Relaxed structures from a DFT study of Ge on As's site at the As core of the perfect 60° dislocation in GaAs (F-43m)

They can include metastable forms and reference structures, such as a clean host or a free molecule. Learned potentials proposed many of the starting structures, and made any amorphous part.

The defect in the dipole's cell (As287Ga288Ge, charge -1), relaxed in r2SCAN:
576
Lattice="18.9511 -19.7375 -0.8986 22.6495 19.7375 0.508 0 0 16.0337" pbc="T T T"
As 24.821 -0.43 -0.228
As 23.015 -3.706 0.013
Ga 18.333 -2.878 -0.001
Ga 25.32 -2.867 0.016
Ga 23.182 -6.17 0.142
As 16.098 -3.753 0.087
As 20.651 -16.861 0.21
Ga 23.042 -16.036 0.206
As 23.202 -13.563 0.237
As 25.61 -10.273 0.231
Ga 20.934 -9.454 0.223
As 20.877 -6.992 0.164
As 27.958 -6.916 0.207
Ga 16.269 -6.193 0.224
As 30.336 -3.43 0.189
Ga 16.127 -16.037 0.269
As 16.281 -13.582 0.328
Ga 25.572 -12.771 0.252
Ga 18.588 -12.743 0.266
As 18.629 -10.286 0.267
Ga 27.955 -9.439 0.271
Ga 30.299 -5.989 0.272
Ga 14.073 -9.48 0.387
As 14.014 -7.059 0.39
Ga 11.639 -3.013 0.417
As 11.126 -0.643 0.376
As 11.788 -10.29 0.513
Ga 32.875 -2.736 0.495
Ga 9.476 -6.369 0.624
As 7.162 -7.051 0.727
As 40.429 -0.437 0.665
As 33.502 -0.316 0.738
Ga 35.914 0.446 0.695
As 9.468 -3.99 0.751
As 36.463 2.868 0.839
Ga 5.171 -2.849 0.878
Ga 1.205 0.442 1.048
Ga 32.139 3.971 1.009
Ga 34.448 7.043 0.962
As 5.726 -0.449 1.072
Ga 8.148 0.386 1.063
Ge 8.828 2.747 1.142
As 29.902 3.112 1.145
As 32.133 6.359 1.062
As 11.323 5.987 1.249
Ga 27.561 7.077 1.242
Ga 29.815 10.282 1.166
Ga 11.271 3.397 1.261
Ga 13.635 6.923 1.325
As 13.658 9.449 1.275
As 27.522 9.496 1.259
Ga 15.998 10.274 1.349
Ga 25.331 13.591 1.342
Ga 25.442 3.745 1.413
As 18.401 6.153 1.407
As 25.312 6.19 1.354
Ga 20.705 6.983 1.403
As 20.667 9.445 1.377
Ga 22.971 10.283 1.352
As 23.027 12.738 1.381
As 16.063 12.763 1.354
Ga 18.423 13.559 1.398
As 25.504 16.039 1.421
As 14.436 -0.542 1.543
As 16.248 2.836 1.463
As 23.208 2.862 1.504
Ga 18.547 3.685 1.492
As 18.621 16.023 1.459
Ga 20.997 16.865 1.467
Ga 16.663 0.387 1.667
Ga 23.615 0.423 1.733
As 21.361 -0.439 1.751
As 28.272 -0.354 1.773
As 19.519 -3.716 2.025
Ga 21.793 -2.879 1.987
As 26.603 -3.653 2.064
Ga 14.928 -2.923 2.072
Ga 28.948 -2.768 2.122
Ga 30.268 0.906 2.069
Ga 19.543 -16.026 2.222
Ga 22.051 -12.739 2.239
As 22.098 -10.27 2.229
Ga 24.429 -9.452 2.224
As 17.423 -7.014 2.228
As 24.39 -6.974 2.162
Ga 19.701 -6.171 2.159
Ga 26.717 -6.134 2.187
As 17.203 -16.884 2.26
As 19.717 -13.566 2.263
Ga 15.186 -12.73 2.346
As 29.119 -10.317 2.293
Ga 17.488 -9.46 2.276
As 31.475 -6.883 2.308
As 15.203 -10.296 2.376
Ga 12.872 -6.264 2.412
As 12.748 -3.853 2.398
Ga 10.642 -9.522 2.54
Ga 33.852 -6.12 2.454
As 34.013 -3.635 2.506
As 10.616 -7.126 2.6
Ga 36.451 -2.861 2.57
As 36.97 -0.431 2.688
Ga 39.355 0.421 2.678
Ga 6.075 -6.205 2.756
Ga 8.464 -3.096 2.805
Ga 32.57 0.732 2.786
As 6.159 -3.778 2.855
Ga 35.465 3.789 2.863
As 35.543 6.21 2.944
As 2.276 -0.415 3.046
As 33.172 3.087 2.981
As 9.055 -0.739 3.083
Ga 4.661 0.442 3.066
As 5.211 2.866 3.115
Ga 7.686 3.613 3.102
Ga 30.997 7.117 3.089
As 30.966 9.517 3.147
Ga 28.76 3.906 3.167
As 7.759 6.117 3.175
As 28.718 6.313 3.228
Ga 10.138 6.885 3.22
As 12.67 2.71 3.295
As 24.111 9.457 3.348
Ga 12.485 10.32 3.256
Ga 26.393 10.308 3.28
As 26.426 12.742 3.329
Ga 13.135 0.248 3.425
As 26.596 2.917 3.423
Ga 14.976 3.629 3.427
As 14.874 6.12 3.351
As 21.88 6.161 3.412
Ga 17.197 6.965 3.397
Ga 24.158 7.009 3.362
As 17.177 9.444 3.361
Ga 19.504 10.264 3.381
As 19.57 12.73 3.399
Ga 21.9 13.566 3.395
Ga 24.435 16.893 3.44
As 19.763 2.859 3.521
Ga 22.035 3.705 3.493
As 22.098 16.023 3.461
As 17.895 -0.446 3.719
Ga 20.152 0.412 3.713
Ga 27.04 0.501 3.725
As 24.821 -0.43 3.78
As 23.014 -3.706 4.021
Ga 18.333 -2.878 4.007
Ga 25.319 -2.868 4.024
As 16.098 -3.754 4.094
As 20.642 -16.861 4.223
Ga 23.026 -16.031 4.21
As 23.196 -13.56 4.246
As 25.607 -10.265 4.244
Ga 20.933 -9.454 4.23
As 20.876 -6.992 4.172
As 27.958 -6.917 4.216
Ga 16.269 -6.193 4.232
Ga 23.182 -6.17 4.15
As 30.336 -3.431 4.198
Ga 16.127 -16.037 4.277
As 16.28 -13.582 4.336
Ga 25.561 -12.758 4.259
Ga 18.587 -12.743 4.274
As 18.628 -10.286 4.275
Ga 27.955 -9.439 4.277
Ga 30.299 -5.989 4.281
Ga 14.073 -9.48 4.395
As 14.014 -7.059 4.399
Ga 11.645 -3.023 4.427
As 11.134 -0.654 4.39
As 11.789 -10.291 4.521
Ga 32.875 -2.737 4.503
Ga 9.478 -6.377 4.634
As 7.163 -7.052 4.736
As 40.427 -0.437 4.674
As 33.501 -0.316 4.747
Ga 35.914 0.445 4.703
As 9.474 -3.999 4.76
As 36.462 2.867 4.847
Ga 5.175 -2.851 4.884
Ga 32.138 3.971 5.017
Ga 34.448 7.042 4.97
As 5.718 -0.438 5.077
Ga 8.154 0.336 5.063
Ga 1.202 0.441 5.055
As 32.133 6.359 5.07
As 8.82 2.755 5.152
As 29.902 3.112 5.153
Ga 29.815 10.281 5.174
Ga 11.351 3.436 5.264
As 11.313 5.997 5.253
Ga 13.644 6.917 5.331
Ga 27.561 7.077 5.25
As 13.655 9.444 5.282
As 27.522 9.496 5.267
Ga 25.333 13.592 5.35
Ga 25.443 3.745 5.421
As 18.402 6.152 5.415
As 25.312 6.19 5.362
Ga 20.706 6.983 5.412
As 20.667 9.445 5.385
Ga 15.997 10.27 5.356
Ga 22.972 10.283 5.36
As 23.028 12.739 5.39
As 16.062 12.76 5.363
Ga 18.422 13.557 5.406
As 25.506 16.042 5.429
As 16.254 2.833 5.471
As 23.209 2.862 5.513
Ga 18.551 3.685 5.502
As 18.62 16.021 5.468
Ga 20.996 16.864 5.475
As 14.443 -0.546 5.551
Ga 16.669 0.385 5.677
Ga 23.616 0.423 5.741
As 21.361 -0.439 5.758
As 28.272 -0.354 5.782
As 19.519 -3.716 6.033
Ga 21.793 -2.879 5.995
As 26.603 -3.653 6.073
Ga 14.932 -2.927 6.082
Ga 28.948 -2.768 6.13
Ga 30.267 0.906 6.077
Ga 19.538 -16.024 6.233
Ga 22.047 -12.736 6.249
As 22.096 -10.268 6.239
Ga 24.426 -9.448 6.235
As 17.423 -7.014 6.236
As 24.388 -6.971 6.172
Ga 19.701 -6.171 6.168
Ga 26.716 -6.135 6.195
As 17.199 -16.884 6.27
As 19.714 -13.565 6.272
As 29.118 -10.319 6.302
Ga 17.488 -9.46 6.284
As 31.474 -6.886 6.316
Ga 15.186 -12.73 6.354
As 15.203 -10.296 6.384
Ga 12.873 -6.266 6.422
As 12.752 -3.856 6.41
Ga 33.851 -6.122 6.462
As 34.013 -3.636 6.514
Ga 10.643 -9.525 6.55
As 10.618 -7.13 6.61
Ga 36.45 -2.862 6.578
As 36.969 -0.432 6.696
Ga 39.354 0.42 6.687
Ga 6.077 -6.205 6.764
Ga 8.466 -3.095 6.801
Ga 32.57 0.732 6.795
As 6.161 -3.775 6.864
Ga 35.464 3.788 6.871
As 33.172 3.087 6.99
As 35.543 6.21 6.953
As 9.054 -0.728 7.099
As 2.275 -0.415 7.054
Ga 4.66 0.437 7.079
As 5.208 2.865 7.114
Ga 7.665 3.614 7.148
Ga 30.998 7.116 7.098
Ga 28.76 3.906 7.175
As 7.761 6.112 7.171
As 28.718 6.313 7.237
Ga 10.141 6.883 7.237
As 30.967 9.516 7.156
As 12.667 2.703 7.314
Ga 12.485 10.317 7.265
Ga 26.394 10.308 7.288
As 26.427 12.743 7.337
Ga 13.144 0.233 7.433
As 26.597 2.917 7.431
Ga 14.984 3.631 7.431
As 14.876 6.12 7.361
As 21.881 6.162 7.421
Ga 17.201 6.964 7.406
Ga 24.159 7.009 7.37
As 17.177 9.444 7.37
As 24.112 9.458 7.357
Ga 19.505 10.264 7.389
As 19.57 12.73 7.407
Ga 21.9 13.566 7.404
Ga 24.436 16.892 7.448
As 19.766 2.859 7.53
Ga 22.037 3.705 7.502
As 22.098 16.023 7.469
As 17.898 -0.447 7.729
Ga 20.156 0.412 7.722
Ga 27.041 0.501 7.733
As 24.821 -0.43 7.789
As 23.014 -3.703 8.03
Ga 18.336 -2.88 8.016
Ga 25.32 -2.867 8.032
As 16.101 -3.756 8.103
As 20.648 -16.86 8.228
Ga 23.033 -16.029 8.224
As 25.608 -10.273 8.248
Ga 20.932 -9.453 8.24
As 20.876 -6.991 8.18
As 27.958 -6.919 8.224
Ga 16.271 -6.195 8.241
Ga 23.181 -6.166 8.159
As 30.335 -3.432 8.206
Ga 16.123 -16.037 8.286
As 16.279 -13.582 8.345
As 23.194 -13.559 8.254
Ga 25.562 -12.768 8.27
Ga 18.585 -12.742 8.284
As 18.627 -10.285 8.284
Ga 27.955 -9.442 8.288
Ga 30.298 -5.991 8.289
Ga 14.074 -9.482 8.404
As 14.016 -7.061 8.408
Ga 11.646 -3.021 8.435
As 11.139 -0.648 8.404
As 11.79 -10.294 8.53
Ga 32.874 -2.738 8.512
Ga 9.477 -6.371 8.639
As 7.163 -7.05 8.744
As 40.428 -0.437 8.681
Ga 35.913 0.445 8.712
As 9.472 -3.99 8.764
As 33.5 -0.317 8.755
Ga 5.175 -2.854 8.894
As 36.46 2.867 8.856
Ga 32.138 3.97 9.026
Ga 34.448 7.04 8.979
As 5.713 -0.439 9.089
Ga 8.145 0.329 9.084
Ga 1.204 0.441 9.065
As 32.133 6.358 9.078
As 8.827 2.743 9.157
As 29.902 3.111 9.161
Ga 29.816 10.282 9.182
Ga 11.36 3.443 9.283
As 11.314 5.999 9.267
Ga 13.648 6.918 9.343
Ga 27.562 7.077 9.258
As 13.655 9.444 9.292
As 27.523 9.497 9.276
Ga 25.444 3.746 9.43
As 18.403 6.152 9.424
As 25.313 6.19 9.37
Ga 20.707 6.983 9.42
As 20.668 9.445 9.393
Ga 15.998 10.27 9.365
Ga 22.972 10.283 9.369
As 23.028 12.739 9.398
As 16.062 12.76 9.371
Ga 18.422 13.557 9.414
Ga 25.333 13.591 9.358
As 25.505 16.042 9.438
As 16.252 2.833 9.48
As 23.21 2.863 9.521
Ga 18.551 3.685 9.509
As 18.62 16.021 9.476
Ga 20.997 16.865 9.484
As 14.446 -0.547 9.562
Ga 16.673 0.384 9.685
Ga 23.617 0.424 9.75
As 21.363 -0.439 9.767
As 28.272 -0.354 9.79
As 19.52 -3.717 10.043
Ga 21.794 -2.879 10.004
As 26.603 -3.653 10.08
Ga 14.933 -2.93 10.09
Ga 28.947 -2.768 10.139
Ga 30.267 0.905 10.087
Ga 19.539 -16.024 10.239
As 22.097 -10.268 10.246
Ga 24.426 -9.447 10.24
As 17.423 -7.015 10.245
As 24.388 -6.97 10.177
Ga 19.701 -6.171 10.177
Ga 26.716 -6.134 10.203
As 17.2 -16.884 10.276
As 19.714 -13.565 10.28
Ga 22.048 -12.736 10.261
As 29.118 -10.319 10.312
Ga 17.488 -9.46 10.294
As 31.474 -6.886 10.325
Ga 15.186 -12.731 10.364
As 15.204 -10.297 10.393
Ga 12.873 -6.266 10.43
As 12.752 -3.854 10.419
Ga 33.851 -6.122 10.471
As 34.013 -3.636 10.523
Ga 10.643 -9.524 10.556
As 10.618 -7.128 10.614
Ga 36.45 -2.862 10.587
As 36.969 -0.432 10.704
Ga 39.354 0.421 10.695
Ga 6.076 -6.205 10.773
Ga 8.464 -3.096 10.811
Ga 32.57 0.732 10.804
As 6.16 -3.776 10.874
Ga 35.464 3.788 10.881
As 33.172 3.087 10.999
As 35.543 6.21 10.962
As 9.047 -0.73 11.115
As 2.275 -0.415 11.064
Ga 4.659 0.437 11.096
As 5.209 2.865 11.126
Ga 30.998 7.116 11.106
Ga 7.665 3.614 11.156
Ga 28.76 3.906 11.183
As 7.761 6.112 11.181
As 28.718 6.313 11.245
As 30.967 9.516 11.164
As 12.668 2.703 11.328
Ga 10.141 6.884 11.255
Ga 12.485 10.317 11.276
Ga 26.394 10.308 11.296
As 26.426 12.743 11.346
Ga 13.146 0.232 11.444
As 26.597 2.916 11.44
Ga 14.985 3.632 11.441
As 14.876 6.121 11.373
As 21.881 6.162 11.429
Ga 17.201 6.965 11.415
Ga 24.159 7.01 11.379
As 17.177 9.444 11.379
As 24.112 9.458 11.365
Ga 19.505 10.264 11.398
As 19.57 12.73 11.416
Ga 21.9 13.566 11.412
As 19.766 2.859 11.537
Ga 22.037 3.705 11.509
As 22.098 16.023 11.478
Ga 24.436 16.891 11.458
As 17.898 -0.447 11.738
Ga 20.156 0.412 11.73
Ga 27.041 0.5 11.742
As 24.821 -0.43 11.797
As 23.015 -3.706 12.039
Ga 18.335 -2.88 12.024
Ga 25.32 -2.868 12.041
As 16.1 -3.755 12.113
As 20.645 -16.861 12.233
Ga 23.03 -16.031 12.24
Ga 20.934 -9.454 12.249
As 20.877 -6.992 12.189
As 27.959 -6.916 12.232
Ga 16.27 -6.194 12.249
Ga 23.182 -6.169 12.168
As 30.336 -3.43 12.214
Ga 16.127 -16.037 12.295
As 23.197 -13.56 12.261
Ga 25.562 -12.755 12.28
Ga 18.587 -12.743 12.293
As 18.628 -10.286 12.293
As 25.607 -10.263 12.252
Ga 27.955 -9.438 12.298
Ga 30.299 -5.989 12.298
As 16.281 -13.583 12.353
Ga 14.073 -9.481 12.412
As 14.014 -7.06 12.417
Ga 11.644 -3.02 12.444
As 11.137 -0.646 12.41
As 11.788 -10.29 12.538
Ga 32.875 -2.737 12.52
Ga 9.478 -6.376 12.645
As 40.428 -0.437 12.69
Ga 35.914 0.446 12.72
As 7.163 -7.052 12.752
As 9.473 -3.998 12.768
As 33.501 -0.316 12.764
Ga 5.175 -2.851 12.905
As 36.462 2.867 12.864
Ga 32.138 3.971 13.035
Ga 34.448 7.043 12.988
As 5.716 -0.439 13.102
Ga 8.152 0.334 13.106
Ga 1.203 0.442 13.075
As 32.133 6.359 13.087
As 8.821 2.751 13.16
As 29.902 3.113 13.171
Ga 29.815 10.281 13.19
Ga 11.355 3.437 13.3
As 11.313 5.998 13.281
Ga 27.561 7.077 13.267
As 13.655 9.445 13.301
As 27.522 9.496 13.284
Ga 25.443 3.745 13.438
As 18.403 6.153 13.433
As 25.313 6.19 13.379
Ga 13.645 6.918 13.354
Ga 20.707 6.983 13.429
As 20.668 9.445 13.402
Ga 15.998 10.271 13.374
Ga 22.972 10.283 13.377
As 23.028 12.739 13.407
As 16.062 12.761 13.38
Ga 18.422 13.557 13.423
Ga 25.332 13.592 13.367
As 25.506 16.042 13.447
As 16.255 2.835 13.487
As 23.209 2.862 13.53
Ga 18.553 3.686 13.515
As 18.62 16.022 13.484
Ga 20.997 16.865 13.492
As 14.444 -0.544 13.573
Ga 16.67 0.386 13.692
As 21.361 -0.439 13.776
As 28.272 -0.354 13.799
Ga 23.616 0.423 13.758
Ga 21.793 -2.879 14.013
As 19.519 -3.716 14.051
As 26.603 -3.653 14.089
Ga 14.93 -2.927 14.098
Ga 28.948 -2.768 14.147
Ga 30.267 0.906 14.094
Ga 19.543 -16.026 14.249
As 24.39 -6.973 14.187
Ga 19.701 -6.171 14.185
Ga 26.717 -6.134 14.212
As 17.203 -16.884 14.285
As 19.717 -13.566 14.289
Ga 22.052 -12.739 14.269
As 22.099 -10.27 14.255
As 29.12 -10.315 14.319
Ga 17.489 -9.46 14.302
Ga 24.429 -9.451 14.252
As 17.423 -7.014 14.254
As 31.475 -6.882 14.333
Ga 15.186 -12.73 14.372
As 15.204 -10.296 14.401
Ga 12.872 -6.264 14.438
As 12.749 -3.853 14.428
Ga 33.852 -6.12 14.479
As 34.014 -3.634 14.531
Ga 10.642 -9.521 14.566
As 10.615 -7.125 14.625
Ga 36.451 -2.861 14.595
As 36.97 -0.431 14.713
Ga 39.355 0.421 14.704
Ga 6.074 -6.207 14.781
Ga 8.463 -3.107 14.813
Ga 32.57 0.732 14.812
As 6.157 -3.781 14.882
Ga 35.465 3.789 14.889
As 33.172 3.087 15.007
As 35.543 6.21 14.97
As 9.025 -0.752 15.13
As 2.277 -0.415 15.072
Ga 4.662 0.444 15.109
As 5.218 2.867 15.126
Ga 30.997 7.117 15.115
Ga 7.696 3.614 15.201
Ga 28.76 3.906 15.192
As 7.761 6.121 15.175
As 30.966 9.517 15.173
As 12.673 2.716 15.348
As 28.718 6.313 15.254
Ga 10.139 6.887 15.271
Ga 12.485 10.321 15.285
Ga 26.392 10.307 15.305
Ga 13.133 0.249 15.445
As 26.596 2.917 15.448
Ga 14.981 3.632 15.444
As 14.876 6.123 15.382
As 21.88 6.161 15.438
Ga 17.199 6.966 15.423
Ga 24.158 7.009 15.387
As 17.177 9.445 15.387
As 24.111 9.457 15.374
Ga 19.505 10.265 15.406
As 19.571 12.731 15.424
As 26.425 12.741 15.354
Ga 21.9 13.566 15.421
As 19.763 2.859 15.547
Ga 22.035 3.705 15.518
As 22.098 16.023 15.486
Ga 24.435 16.893 15.467
As 17.895 -0.445 15.746
Ga 20.153 0.412 15.739
Ga 27.041 0.501 15.75
